Calculated properties

H3PO2 (P21) / r²SCAN+D4 / mass per unit volume 1.89 g/cm3 / E_compound − E_competing phases 41 meV/atom [measured: H3PO2 (phase not stated): density 1.49 g/cm³ (298 K)]
BaPd2Sb2 (I4/mmm) / r²SCAN+rVV10 / mass per unit volume 8.02 g/cm3 / E_compound − E_competing phases 12 meV/atom / cohesive energy 4.20 eV/atom / N(EF) 0.39 per eV per atom
ScRu2Pd2Al3 (R3m) / r2SCAN / mass per unit volume 7.84 g/cm3 / E_compound − E_competing phases 10 meV/atom / cohesive energy 5.30 eV/atom / N(EF) 0.33 per eV per atom
Mg4Bi3 (I-43d) / r²SCAN+rVV10 / mass per unit volume 6.71 g/cm3 / cohesive energy 2.35 eV/atom / N(EF) 0.633 per eV per atom
Mg3P2 (No. 164) / r²SCAN+rVV10 / mass per unit volume 2.33 g/cm3 / E_compound − E_competing phases 28 meV/atom / cohesive energy 3.30 eV/atom [measured: Mg3P2 (Ia-3): density 2.055 g/cm³]
LuHfTaO6 (Cc) / r2SCAN / mass per unit volume 9.98 g/cm3 / E_compound − E_competing phases 35 meV/atom / cohesive energy 7.55 eV/atom
NiY2BC2 (No. 129) / r2SCAN / mass per unit volume 5.53 g/cm3 / E_compound − E_competing phases 136 meV/atom / cohesive energy 6.16 eV/atom / N(EF) 0.50 per eV per atom
CuAgF4 (No. 2) / r2SCAN / mass per unit volume 5.14 g/cm3 / E_compound − E_competing phases 14 meV/atom / cohesive energy 3.28 eV/atom
Sr2ZrTiSe6 (P21/m) / r²SCAN+D3 / mass per unit volume 5.30 g/cm3 / E_compound − E_competing phases 20 meV/atom
NiAgF4 (No. 14) / r²SCAN+rVV10 / mass per unit volume 5.76 g/cm3 / E_compound − E_competing phases -6 meV/atom / cohesive energy 3.75 eV/atom / N(EF) 0.19 per eV per atom
CsSmCdSe3 (Cmcm) / r2SCAN / mass per unit volume 5.31 g/cm3 / E_compound − E_competing phases -11 meV/atom [measured: density 5.529 g/cm³ (orthorhombic, 153 K, calculated from X-ray cell)]
Ir3Rh2La (No. 191) / r2SCAN / mass per unit volume 14.55 g/cm3 / cohesive energy 6.42 eV/atom / N(EF) 1.11 per eV per atom
Ca2AlSbN4 (I-4) / r²SCAN+rVV10 / mass per unit volume 4.22 g/cm3 / E_compound − E_competing phases 46 meV/atom / cohesive energy 4.71 eV/atom
SrV2O6 (Cc), no spin / r2SCAN / mass per unit volume 3.99 g/cm3 / cohesive energy 5.90 eV/atom
CrRbI3 (No. 62) / r²SCAN+rVV10 / mass per unit volume 4.79 g/cm3 / E_compound − E_competing phases 33 meV/atom / cohesive energy 2.80 eV/atom
ZnSr2N2 (No. 139) / r2SCAN / mass per unit volume 4.70 g/cm3 / E_compound − E_competing phases -150 meV/atom / cohesive energy 3.65 eV/atom
WBaO4 (No. 125) / PBEsol / mass per unit volume 6.50 g/cm3 [measured: WBaO4 (tetragonal, I41/a): density 6.4 g/cm³]
ZrPSe (No. 129) / r2SCAN / mass per unit volume 5.47 g/cm3 / E_compound − E_competing phases 23 meV/atom / cohesive energy 5.18 eV/atom / N(EF) 0.24 per eV per atom
Pb2MnBa2 (No. 72) / r2SCAN / mass per unit volume 6.38 g/cm3 / E_compound − E_competing phases 144 meV/atom / cohesive energy 3.08 eV/atom / N(EF) 0.48 per eV per atom
Zn2AuIrLi2 (No. 164) / r2SCAN / mass per unit volume 10.56 g/cm3 / E_compound − E_competing phases 34 meV/atom / cohesive energy 3.16 eV/atom / N(EF) 0.27 per eV per atom
ReCl4 (Cmce) / r²SCAN+rVV10 / mass per unit volume 4.77 g/cm3 / E_compound − E_competing phases 67 meV/atom / cohesive energy 3.48 eV/atom
perovskite VNaF3 / r²SCAN+rVV10 / mass per unit volume 3.65 g/cm3 / E_compound − E_competing phases -9 meV/atom / cohesive energy 4.80 eV/atom
LiYbAs (P4/nmm) / r2SCAN / mass per unit volume 7.03 g/cm3 / E_compound − E_competing phases 29 meV/atom / cohesive energy 3.34 eV/atom / N(EF) 0.23 per eV per atom
RuSr2H6 (No. 225) / r2SCAN / mass per unit volume 4.29 g/cm3 / E_compound − E_competing phases -260 meV/atom / cohesive energy 3.36 eV/atom [measured: density 4.25 g/cm³ (fluorite-type metal lattice)]
PtRb2H4 (No. 139) / r2SCAN / mass per unit volume 4.21 g/cm3 / E_compound − E_competing phases -37 meV/atom / cohesive energy 2.84 eV/atom
Nb2Ti (No. 139) / PBE / mass per unit volume 7.27 g/cm3 / E_compound − E_competing phases 41 meV/atom / cohesive energy 6.38 eV/atom / N(EF) 2.01 per eV per atom
Co2LiGe (No. 225) / r2SCAN / mass per unit volume 7.61 g/cm3 / E_compound − E_competing phases 95 meV/atom / cohesive energy 3.80 eV/atom / N(EF) 0.33 per eV per atom
hexagonal MnRb2F6 / PBE / mass per unit volume 3.57 g/cm3 / E_compound − E_competing phases 5 meV/atom / cohesive energy 4.09 eV/atom [measured: density 3.98 g/cm³ (hexagonal, K2MnF6 type, X-ray density)]
NiHfB (No. 216) / PBE / mass per unit volume 10.33 g/cm3 / E_compound − E_competing phases 433 meV/atom / cohesive energy 6.13 eV/atom / N(EF) 0.85 per eV per atom
Mg2MnN3 (Cmc21) / PBE / mass per unit volume 3.36 g/cm3 / E_compound − E_competing phases 41 meV/atom / cohesive energy 4.33 eV/atom
Mn4O8H3 (No. 1) / r²SCAN+U / mass per unit volume 4.30 g/cm3
delafossite RhAgO2 / r²SCAN+rVV10 / mass per unit volume 8.00 g/cm3 / E_compound − E_competing phases 10 meV/atom / cohesive energy 4.41 eV/atom